DFT results

WPd4 in R-3m; r2SCAN meta-GGA; absorption cross section per particle volume (C_abs/V) for a small sphere immersed in water, 400 to 700 nm 12 μm²/μm³; absorption cross section per particle volume (C_abs/V) for a small sphere immersed in water, 700 to 1350 nm 2.7 μm²/μm³